First-principles data

Within DFT-r2SCAN, Ga16Rh7Ti6 (Fm-3m) is found to have an E_f of -0.60 eV atom⁻¹.

Ca2MnTiO5 (Ima2) was studied in r²SCAN+U, where its wavenumber of the softest optical phonon equals 15 cm⁻¹.